orthorhombic iridium silicide Ir₂Si (Pnma)
functional: r2SCAN meta-GGA
elastic stiffness constant C11: 423 GPa
elastic stiffness constant C12: 227 GPa
elastic stiffness constant C13: 251 GPa
elastic stiffness constant C22: 477 GPa
elastic stiffness constant C23: 244 GPa
elastic stiffness constant C33: 389 GPa

triclinic Fe3 Mn3 O16 Te2 (P1)
functional: r2SCAN+U
mean Mn Bader volume: 7.3 Å^3
mean Fe Bader volume: 7.8 Å^3
mean Te Bader volume: 8.7 Å^3
mean O Bader volume: 13.4 Å^3